BH3 adsorbed on Ir(111) precovered with 7.8 F per nm², 1.03 nm² cell by r²SCAN+rVV10//rev-vdW-DF2 (remark: the same calculation in rev-vdW-DF2 missed its lab check on clean surfaces) => adsorption energy E_ads (negative = bound) -3.34 eV, adsorption energy relative to that on the clean surface (positive = destabilized) -0.13 eV
MoCp(CO)2(NO) adsorbed on Mo(110) precovered with 1.7 (Cp) per nm², 1.75 nm² cell by RPBE//rev-vdW-DF2 (remark: the same calculation in rev-vdW-DF2 missed its lab check on clean surfaces; an adsorbed state may be short-lived; it may split as it lands) => adsorption energy E_ads (negative = bound) -3.28 eV
CF2 on unpassivated, bare Al(111), coverage 0.91 per nm², intact by rev-vdW-DF2 (remark: the same calculation in r2SCAN+rVV10 missed its lab check; at best metastable, as a reacted form is lower in r2SCAN+rVV10) => adsorption energy (negative if bound) -1.73 eV
SiH2(NEt2)2 adsorbed on amorphous SiO2 with 4.1 Si-CH3 per nm², coverage 0.69 per nm², intact by ωB97M-V//r²SCAN+rVV10 (remark: not checked against measurements; one small patch, and a learned potential made the glass) => adsorption energy (negative if bound) -0.84 eV
AlEt3 adsorbed on a free monolayer of h-BN, coverage 0.74 per nm², intact by RPBE-D3//r²SCAN+rVV10 (remark: not checked against measurements; counts from the monomer, though the vapour can be largely dimers) => adsorption energy (negative if bound) -0.65 eV
In(acac)3 adsorbed on hydroxylated β-Ga2O3(010), with 5.8 terminal OH and 5.8 bridging OH per nm², coverage 0.49 per nm², intact by rev-vdW-DF2//r²SCAN+rVV10 (remark: not checked against measurements; partly dissociated, with a bond stretched by over 18%) => adsorption energy (negative if bound) -1.22 eV
Cl2 on the fully Si–H terminated 4H-SiC(0001) surface, coverage 1.02 per nm², intact by RPBE-D3//r²SCAN+rVV10 (remark: not checked against measurements) => adsorption energy (negative if bound) -0.18 eV
EtSH adsorbed on Si(100)-(2×1), with one F on each dimer atom, coverage 0.85 per nm², intact by HSE06-D3//r²SCAN+rVV10 (remark: not checked against measurements) => adsorption energy (negative if bound) -0.42 eV
BuOH adsorbed on Co(0001), with a full layer of H in fcc hollows, coverage 1.19 per nm², intact by rev-vdW-DF2 (remark: not checked against measurements) => adsorption energy (negative if bound) -0.45 eV
4-methylamino-3-penten-2-one adsorbed on hydroxylated α-Al2O3(0001), with 15.3 bridging OH per nm², coverage 0.73 per nm², intact by r²SCAN+rVV10 (remark: not checked against measurements) => adsorption energy (negative if bound) -1.00 eV
MeOH adsorbed on hydroxylated monoclinic HfO2(-111), with 2.3 terminal OH, 2.3 bridging OH and 2.3 H2O per nm², coverage 0.76 per nm², intact by r²SCAN+rVV10 (remark: not checked against measurements) => adsorption energy (negative if bound) -1.21 eV
CH4 on unpassivated, bare Ru(0001), coverage 0.99 per nm², intact by r²SCAN+rVV10 (remark: this method missed its lab check) => adsorption energy (negative if bound) -0.19 eV
CoCp(CO)2 adsorbed on bare Ge(100), with buckled dimers (p(2×2)), coverage 0.78 per nm², intact by ωB97M-V//r²SCAN+rVV10 (remark: the same calculation in r2SCAN+rVV10 missed its lab check) => adsorption energy (negative if bound) -1.30 eV
BH3 on the TiN(111) surface passivated by a complete layer of NH where the next N layer would be, coverage 1.08 per nm², intact by RPBE (remark: not checked against measurements; an idealized termination; counts from the monomer, though the vapour can be largely dimers; a bond of the surface opens) => adsorption energy (negative if bound) -0.72 eV
iPrOH adsorbed on hydroxylated monoclinic ZrO2(-111), with 4.5 bridging OH per nm², coverage 0.75 per nm², intact by ωB97M-V//r²SCAN+rVV10 (remark: not checked against measurements; a bond of the surface opens) => adsorption energy (negative if bound) -1.37 eV
CoCp(CO)2 adsorbed on bare NiSi(010), in the setting Pnma, whose b is the shortest axis, coverage 0.89 per nm², intact by r²SCAN+rVV10 (remark: not checked against measurements; partly dissociated, with a bond stretched by over 18%; the thin slab distorts; the surface is metastable, as it has a lower form; a bond of the surface opens) => adsorption energy (negative if bound) -2.59 eV